Calculated properties

compound & theory & result \\
\hline
CH3CH2CH3 adsorbed on Al/Cu-terminated θ-CuAl2(101) & rev-vdW-DF2 & ΔE$_{ZPE}$,ads 0.01 eV; net QTAIM charge on the adsorbate -0.07 e; ΔΦ upon adsorption (1 adsorbate per 1.41 nm²) -0.08 eV; top harmonic vibrational frequency of the adsorbed species 2995 cm^-1 \\
Al(CH$_3$CH(CH$_2$)CH$_3$)Cl$_2$ adsorbed on Al-terminated NiAl(100) & rev-vdW-DF2 & ΔE$_{ZPE}$,ads 0 eV; net QTAIM charge on the adsorbate -1.32 e; ΔΦ upon adsorption (1 adsorbate per 1.0 nm²) -0.10 eV; top harmonic vibrational frequency of the adsorbed species 3000 cm^-1 \\